Computed values

When CdKLiO2 in P3m1 is calculated with DD-RSH-CAM, the calculated band gap is 3.92 eV.
We ran DD-r²SCANH on SSeZn2 in P3m1 (external pressure of 4 GPa) and found that its calculated band gap is 3.26 eV.